According to Boltzmann equation in PET-MAD, on a structure that the potential relaxed and DFT didn't, AuAlSn₂As₄ (space group I4̄, tetragonal) (temperature: 300) has a coherence fraction κ_C/κ_L at 300 K (MLIP, BTE) of 5.38 %, a four-phonon scattering fraction for heat-carrying phonons at 300 K (BTE, MLIP) of 16.7 %, a MLIP-BTE mean free path Λ_50 at 50% thermal conductivity accumulation at 300 K of 24.3 nm, an a-axis lattice thermal conductivity at 300 K (BTE, machine-learned potential) of 1.87 W/m·K, a lattice thermal conductivity along the b axis at 300 K from the Boltzmann transport equation with a machine-learning potential of 1.87 W/m·K and a c-axis phonon thermal conductivity κ_ph at T = 300 K (Boltzmann transport equation, MLFF) of 1.42 W/m·K.

According to r²SCAN+rVV10, CuAu-I ordered InGaAs2 (space group P-4m2) (temperature: 300) has a phonon thermal conductivity κ_ph in the direction where it is highest, from the Boltzmann equation with r2SCAN at 300 K of 21.39 W/m·K, an isotope-pure κ_ph at T = 300 K, averaged over directions (BTE, r2SCAN) of 20.57 W/m·K, a τ_4ph⁻¹/τ_tot⁻¹ for heat-carrying modes (r2SCAN-BTE, T = 300 K) of 12.8 %, a κ-weighted median phonon MFP (r2SCAN, BTE, 300 K) of 218.2 nm, a lattice thermal conductivity along the a axis at 300 K from the Boltzmann transport equation with r2SCAN of 21.39 W/m·K and a lattice contribution to the thermal conductivity along b at 300 K (Boltzmann transport, r2SCAN meta-GGA) of 21.39 W/m·K. Measurements on In0.5Ga0.5As (alloy, F-43m) find a thermal conductivity of 0.05 W/(cm K) (polycrystal, lattice part, minimum of the alloy series).